Simulation summary

* (111)-oriented monoclinic yttrium iron chromium oxide Y2FeCrO6 surface in No. 14: the study of adsorption in HSE06 (starting from r2SCAN's structures) adsorption energy E_ads of H2O calculated with the HSE06 hybrid functional -1.05 eV
* (0001)-oriented corundum-type rhodium(III) oxide surface, slab: large: the study of adsorption in HSE06 (starting from r2SCAN's structures) adsorption energy E_ads of H2O calculated with the HSE06 hybrid functional -0.85 eV, adsorption energy E_ads of NH3 calculated with the HSE06 hybrid functional -1.14 eV, adsorption energy of H2O relative to that of NH3 at the HSE06 level 0.29 eV